Computed values

compound & space group & method & remark & enthalpy of mixing ΔH_mix from the R3̄m end members K₃Ag₃Sb₂ and Rb₃Ag₃Sb₂ [meV atom⁻¹] \\
\hline
Ag₃Rb₂KSb₂ & R3̄m, rhombohedral & DFT-HSE06 & doubtful: it includes the strain energy of another functional's geometry & 16.07 \\
Ag₃K₂RbSb₂ & R3̄m, rhombohedral & WC & doubtful: it includes the strain energy of another functional's geometry & -11.86 \\